Calculations on PdBr2 [P21/c] with HSE06 hybrid DFT yield a theoretical band gap of 2.3 eV.

Calculations on Rb2PdAs2 [Cmcm] with HSE06 with spin-orbit coupling yield a theoretical band gap of 1.6 eV.

With HSE06 hybrid DFT, we obtain for monoclinic HfS3 [P2_1/m] a theoretical band gap of 2.0 eV. Experimentally, HfS3 (P21/m) has an optical gap of 1.95 eV (ZrSe3 type, diffuse reflectance spectroscopy).

With r2SCAN meta-GGA, we obtain for orthorhombic RbSnBi [Pnma] a theoretical band gap of 1.2 eV.